Simulation summary

- monoclinic HfO2(-111) hydroxylated to 2.3 OH/nm² at terminal sites and 2.3 OH/nm² at bridging sites, HfCl4 adsorbed on a full inhibitor layer of (dimethylamino)trimethylsilane (bound by SiMe3(NMe2) + H* → SiC3H9* + C2H7N; 3.1 per nm²), 1.31 nm² cell, gas at 10 Pa: transition-state theory on HSE06-D3(BJ)//r²SCAN+rVV10 (remark: not checked against measurements; with estimated vibrations) log10 θ_eq of the intact molecule at 250 °C, neglecting reactions -9.1
- amorphous SiO2 with 4.1×10¹⁴ OH/cm², H2 adsorbed on a full inhibitor layer of butyl(dimethylamino)dimethylsilane (bound by SiMe2(nBu)(NMe2) + H* → SiC6H15* + C2H7N; 2.1 per nm²), 1.45 nm² cell, gas at 10 Pa: transition-state theory on HSE06-D3(BJ)//r²SCAN+rVV10 (remark: r2SCAN+rVV10 missed its lab check on layers' densities and losses; one patch of a glass that a learned potential made; the slab has a lower form) log10 θ_eq of the intact molecule at 250 °C, neglecting reactions -9.4
- clean TiN (100) facet, bis(ethylcyclopentadienyl)ruthenium adsorbed on a full inhibitor layer of ethanethiol (bound by EtSH → C2H5S* + ½ H2; 5.0 per nm²), less one molecule per cell,, 1.78 nm² cell, gas at 10 Pa: transition-state theory on rev-vdW-DF2//r²SCAN+rVV10 (remark: not checked against measurements; with estimated vibrations) log10 θ_eq of the intact molecule at 250 °C, neglecting reactions -7.0
- W (110), bare, WF6 adsorbed on a full inhibitor layer of acetic acid (bound by AcOH → C2H3O2* + ½ H2; 7.4 per nm²), less one molecule per cell,, 1.48 nm² cell, gas at 10 Pa: transition-state theory on rev-vdW-DF2//r²SCAN+rVV10 (remark: not checked against measurements; the adsorbed precursor is ionized, so this holds only at about one per cell; with estimated vibrations) log10 θ_eq of the intact molecule at 400 °C, neglecting reactions -5.1
- Cu (111), bare, dicarbonyl(cyclopentadienyl)cobalt adsorbed on a full inhibitor layer of acetylacetone (enol) (bound by Hacac → C5H7O2* + ½ H2; 2.7 per nm²), 1.48 nm² cell, gas at 10 Pa: transition-state theory on optB88-vdW//r²SCAN+rVV10 (remark: not checked against measurements; the inhibitors move aside, over an unknown barrier; with estimated vibrations) log10 θ_eq of the intact molecule at 250 °C, neglecting reactions -8.7